Formula, Case, Functional, Remark, Quadrupole coupling C_Q of ¹⁷O [MHz]
low-density a-InGaZnO4 (ρ = 5.53 g/cm³), "O atom (bonded to 1 Ga and 2 Zn; to 1 In, 1 Ga and 2 Zn without the defect; 2.66 Å from the defect) at an O vacancy holding one H (charge +1; as H on metal; the missing O was bonded to 1 Ga and 2 Zn; nearest metals Ga at 1.7 Å, Zn at 2.0 Å, Ga at 3.0 Å, Zn at 3.1 Å and Ga at 3.7 Å)", LAK on r²SCAN geometries, such values missed their lab check; a learned potential made the glass, 4.75